First-principles data

amorphous In-Ga-Zn oxide (In:Ga:Zn = 5:1:6), Zn atom (bonded to 4 O; 3.95 Å from the defect) at interstitial H (charge +1; as a hydroxyl; nearest metals Zn at 2.5 Å, In at 2.6 Å, In at 2.7 Å, In at 3.1 Å and Ga at 3.2 Å)
functional: HSE06 on r²SCAN geometries
remark: such values missed their lab check; a learned potential made the glass; the sign means little, as η is near 1
nuclear quadrupole coupling constant C_Q of ⁶⁷Zn: -20.7 MHz

ZnO (P63mc) with In on 6.25% of the Zn sites (2.6×10²¹ cm⁻³), periodic array of neutral dopants, at the undoped r2SCAN lattice, no spin-orbit coupling
functional: r²SCAN
remark: not checked against measurements; the Fermi level is uncertain
EF − EC: 1.710 eV

6-atom Ag nanocluster on the clean (10-10) face of wurtzite-type ZnO, no reaction with the surface
functional: PBEsol
remark: the same calculation in r2SCAN+rVV10 missed its lab check
energy of the heaped or upright form less the flat-lying form: -0.06 eV

m-HfO2(-111) fluorinated to 18.3 F per nm², reaction Hf(py)* + 4 F* → Hf vacancy + HfF4(py)(g) (py = pyridine) at a top Hf atom (originally bonded to already come out onto the surface, 6.3 Å from its site, and has 6 F), restructured surface, 1.31 nm² supercell
functional: rev-vdW-DF2//r²SCAN+rVV10
remark: not checked against measurements; the surface has many rebuilt forms, and lower ones may exist; the surface is metastable, as it has a lower form
desorption energy (E_des) of the etch product: 2.65 eV

layered hexagonal (held flat) GaN with Ca on 25% of the cation sites and Si on 25% of the cation sites, stress-free, one quasi-random Ga24Ca12Si12N48 cell
functional: r²SCAN+rVV10
Bader charge of Ga (average): 1.63 e
Bader charge of Ca (average): 1.45 e
Bader charge of Si (average): 3.09 e
Bader charge of N (average): -1.95 e

gaseous Sb(SiH3)⁺, doublet, cation of: (silyl)antimony
functional: ωB97X-D3(BJ)
Hirshfeld partial charge on antimony: 0.74 e
Hirshfeld partial charge on the silyl ligand: 0.26 e
integrated spin density on the Sb atom (Hirshfeld partitioning): 0.93
silyl Hirshfeld spin population: 0.07

pair of neutral O and Ba atoms in vacuum, different orbitals for different spins, lowest state found
functional: scalar-relativistic r²SCAN
Nα − Nβ at R = 1.3 Å: 0.00
Nα − Nβ at R = 1.4 Å: 0.00
Nα − Nβ at R = 1.5 Å: 0.00
Nα − Nβ at R = 1.6 Å: 0.00

the reaction CH2C(O)CH2O* → CH2C(CH2)O* + O* on Cu(111)
functional: harmonic transition-state theory on r²SCAN+rVV10//rev-vdW-DF2
remark: the same calculation in rev-vdW-DF2 missed its lab check on barriers
base-10 logarithm of the forward reaction rate constant in s⁻¹ at 200 °C: 1.8
base-10 logarithm of the forward reaction rate constant in s⁻¹ at 300 °C: 3.8
base-10 logarithm of the forward reaction rate constant in s⁻¹ at 400 °C: 5.2
lg(k_rev/s⁻¹) at 300 °C, site-normalised, unit coverages: 4.5

one N atom replacing one O atom in a-InGaZnO4 at a reduced density of 4.75 g/cm³, on O site, pre-defect bond distances to Ga/In/In = 1.82/2.15/2.16 Å
functional: r²SCAN
remark: a learned potential made the glass; not checked against measurements, and a related check on crystals missed; the RPA puts such levels lower in energy; one site in one model
(+/-) transition level below the conduction band: 1.09 eV

oxygen vacancy in amorphous In–Ga–Zn–O (In:Ga:Zn = 10:1:1), simulation cell of 177 atoms, sample ID 3, Fermi level at the conduction band bottom, energies vs. ½O2
functional: HSE06 (relaxed in HSE06)
remark: a learned potential made the glass; not checked against measurements; corrected for the glass's own relaxation
ΔEf(min) + ΔEm(long-range) for charge state +2: 2.30 eV

gas-phase reaction Cu(iPr-amd) → Cu + iPr-amd, iPr-amd: N,N'-diisopropylacetamidinate
functional: a collision-limit estimate on r²SCAN-D4//PBE0-D3(BJ) with Lindemann falloff
remark: not checked against measurements
log10 of the upper limit to the rate constant in s⁻¹ at 300 °C in 100 Pa of N2: -6.9

reaction HfCl3Br(g) → HfCl2Br(g) + Cl(g)
functional: CCSD(T)//ωB97X-D3(BJ)
remark: not checked against measurements
bond dissociation energy at 0 K: 5.19 eV

In-Ga-O in the amorphous phase (In:Ga at. ratio 1:5), Ga atom (bonded to 4 O; 2.82 Å from the defect) at an O vacancy (charge +2; the missing O was bonded to 1 In and 3 Ga; nearest metals In at 2.0 Å, Ga at 2.2 Å, Ga at 2.4 Å, Ga at 2.8 Å and Ga at 3.3 Å)
functional: HSE06 on r²SCAN geometries
remark: such values missed their lab check; a learned potential made the glass; includes a lasting rearrangement of the glass; the sign means little, as η is near 1
C_Q(⁷¹Ga): -12.1 MHz

bare Rh(111), C atom (bonded to 3 C and Ru; C-C 1.45 to 1.51 Å, C-Ru 2.29 Å) of intact adsorbed Ru(EtCp)2, coverage 1.01 per nm²
functional: PBEsol ΔSCF on r²SCAN+rVV10 geometries
remark: not checked against measurements; partly dissociated, with a bond stretched by over 18%
core-level C 1s binding-energy shift (relative to C bonded to 3 C and Ru in gaseous Ru(EtCp)2, after adding the adsorbate-free surface's work function): -0.71 eV

dissociation of adsorbed HBr into adsorbed Br and H on Si-terminated Mo3Si(110)
functional: harmonic transition-state theory on r²SCAN+rVV10//rev-vdW-DF2
remark: the same calculation in rev-vdW-DF2 missed its lab check on barriers
base-10 logarithm of the forward reaction rate constant in s⁻¹ at 200 °C: 12.2
base-10 logarithm of the forward reaction rate constant in s⁻¹ at 300 °C: 12.2
base-10 logarithm of the forward reaction rate constant in s⁻¹ at 400 °C: 12.2
lg(k_rev/s⁻¹) at 300 °C, site-normalised, unit coverages: 4.0
log10 of the reactive sticking probability at 300 °C: -0.1

gas-phase reaction Al(CH3CH(CH3)O)(CH3)2 + Si(O)(OSiH3)3 → Al(CH3CH(CH2)O)(CH3)2 + Si(OH)(OSiH3)3, second reactant: a molecular model of a non-bridging oxygen, which is an Si-O radical; surface modeled: silica
functional: r²SCAN-D4//ωB97X-D3(BJ)
remark: not checked against measurements; the saddle lies below the separated products
H(TS) − H(separated reactants) at 298 K on the doublet (S = 1/2) surface: -160.1 kJ/mol

β-Si3N4(0001) with surface densities of 6.0 nm⁻² for NH2 and 6.0 nm⁻² for NH, loss peak (mostly the N-H stretch of hydrogen-bonded NH2 bonded to two Si; the higher in wavenumber of 2 such) in the infrared difference spectrum (after less before, reacting groups only, field normal to the surface, 20 cm-1 line width) of the step N-MoCl4* + NH3 → N-MoCl3(NH2)* + HCl (earlier: MoCl5 binds at N-H and loses Cl as HCl; one surface proton had also moved), cell covering 1.5 square nanometres
functional: r²SCAN+rVV10
remark: such values missed their lab check in r2SCAN+rVV10; the product may have lower forms
harmonic frequency: 3193 cm^-1

the gas-phase dissociative electron attachment e⁻ + SeO(OH) → SeO⁻ + OH
functional: B2GP-PLYP-D3(BJ)//ωB97X-D3(BJ)
remark: not checked against measurements
thermochemical threshold Eth(0 K): 1.17 eV

c-boron nitride, interstitial B (B_i), charge 0, spin 1/2, about C2v symmetry, nucleus: N with 3 B at 1.28 to 1.43 Å, with the most spin
functional: r²SCAN on HSE06 geometries
remark: in a test radical the isotropic part was over 25% off the all-electron value
¹⁴N isotropic hyperfine coupling constant: 32.0 MHz
¹⁴N dipolar HFCC A_dip (A∥ = A_iso + 2A_dip): 28.6 MHz

free-standing (11-20)-cut membrane of corundum-structured Ga2O3 (R-3c) comprising 6 cationic layers, HF adsorbed on both surfaces at 2 per 39 Å² each, indexed to lattice parameters 5.0, 5.0 and 13.4 Å
functional: one-shot HSE06 on r²SCAN+rVV10 orbitals and geometries
remark: not checked against measurements; sensitive to the arrangement of H
ionisation energy minus that of the adsorbate-free film (taken from the bulk valence band edge, mean of both sides): -0.19 eV

the gas-phase dissociative ionization e⁻ + CFI2 → CI2⁺ + F + 2 e⁻
functional: PBE0-D3(BJ)//ωB97X-D3(BJ)
remark: not checked against measurements
thermochemical threshold Eth(0 K): 12.44 eV

amorphous SiO2 with 4.1 OH per nm², reaction O-H* + (O)2WCl3* → (O)3WCl2* + HCl (later ligand exchange; following O-H* + WCl5 → O-WCl4* + HCl and then O-H* + O-WCl4* → (O)2WCl3* + HCl; the grafted W is bonded to two O of the surface), 1.45 nm² cell
functional: r²SCAN+rVV10
remark: may be largely strain; one patch of a glass that a learned potential made
length of the newly formed W-O bond in the product: 1.88 Å

gaseous benzotriazole
functional: PBE0-D3(BJ)//ωB97X-D3(BJ)
remark: not checked against measurements; more diffuse functions might bind the anion more; the ion is at best metastable
vertical electron detachment energy of the anion: 0.11 eV

SiF* + H* → HF* + Si* on the silicon-terminated (112) surface of tetragonal WSi2
functional: optB88-vdW//rev-vdW-DF2
remark: the same calculation in rev-vdW-DF2 missed its lab check; the surface itself rearranges
Ea relative to separately adsorbed reactants: 1.98 eV

germanium in Fd-3m, Sn dopant on the Ge lattice site at the Shockley partial with 30° between its line and Burgers vector, Burgers vector 1/6⟨112⟩, line along ⟨110⟩, glide plane (111), core structure: glide set, with its core atoms paired along the line, one defect per 16.1 Å of line
functional: r²SCAN
shortest bond length of Sn at the dislocation core in the 0 charge state: 2.58 Å
Löwdin charge on Sn at the dislocation core in charge state 0: 0.26 e
distance r from the core center, most stable site, charge state 0: 3.3 Å
excess Voronoi volume of its most stable site in the clean dislocation core, for charge state 0: 5.8 %

a bilayer of WSSe (Se-W-S from the bottom) on MoSSe (S-Mo-Se from the bottom) sliding from AbA BcB to AbA CaC stacking, sites lettered from the bottom, anions in capitals, strained to a common lattice
functional: rev-vdW-DF2
remark: not checked against measurements; sensitive to the choice of valence shells
interlayer binding energy Eb (AbA CaC stacking): 22.24 meV Å⁻²
sliding barrier Eb from the AbA CaC state: 15.20 meV per unit cell
activation energy per unit area for sliding away from the AbA CaC registry: 1.682 meV Å⁻²
sliding barrier (out of AbA BcB stacking): 14.33 meV per unit cell
ideal interlayer shear strength for sliding from AbA CaC stacking: 453 MPa

the gas-phase reaction In(NEt2)3 → In(NHEt)(NEt2)2 + C2H4
functional: transition-state theory on CCSD(T)//PBE0-D3(BJ)
remark: not checked against measurements
base-10 logarithm of the high-pressure limiting rate constant (in s⁻¹) at 200 °C: -14.6
base-10 logarithm of the high-pressure limiting rate constant (in s⁻¹) at 300 °C: -9.7
base-10 logarithm of the high-pressure limiting rate constant (in s⁻¹) at 400 °C: -6.2

amorphous mixed oxide of indium, gallium and zinc in the atomic proportions 3:1:2, O atom (bonded to 2 In and 2 Zn at 1.96 to 2.16 Å), no defects, quench #4
functional: HSE06 on r²SCAN geometries
remark: such values missed their lab check; a learned potential made the glass
electric quadrupole coupling constant C_Q of the O-17 nucleus: -1.00 MHz

reaction cyclo[CH(SiH)CHCHCHCH]* → cyclo[CH(Si)CHCHCHCH]* + H* on Si-terminated TiSi(210) (axes b < c < a)
functional: harmonic transition-state theory on r²SCAN+rVV10//rev-vdW-DF2
remark: the same calculation in rev-vdW-DF2 missed its lab check on barriers
base-10 logarithm of the forward reaction rate constant in s⁻¹ at 200 °C: 6.9
base-10 logarithm of the forward reaction rate constant in s⁻¹ at 300 °C: 8.0
base-10 logarithm of the forward reaction rate constant in s⁻¹ at 400 °C: 8.8
lg(k_rev/s⁻¹) at 300 °C, site-normalised, unit coverages: 9.9

amorphous mixed oxide of indium, gallium and zinc in the atomic proportions 2:1:1, O atom (bonded to 1 In, 1 Ga and 2 Zn at 1.91 to 2.13 Å), no defects, quench #5
functional: HSE06 on r²SCAN geometries
remark: such values missed their lab check; a learned potential made the glass; the sign means little, as η is near 1
electric quadrupole coupling constant C_Q of the O-17 nucleus: 2.71 MHz

Mg at the bcc Mo Σ5 (310)[001] symmetric tilt GB, areal solute density 1/0.78 nm⁻²
functional: RPBE
remark: only its sign in r2SCAN was checked against measurements
Rice-Wang embrittlement energy per solute atom, signed negative for embrittlers and positive for cohesion enhancers, solute at its lowest-energy site on either fracture surface: -1.75 eV

the gas-phase dissociative electron attachment e⁻ + Mo(MeCp)(CO)2(NO) → Mo(MeCp)(CO)(NO)⁻ + CO
functional: PBE0-D3(BJ)//ωB97X-D3(BJ)
remark: not checked against measurements
thermochemical threshold Eth(0 K): 0.84 eV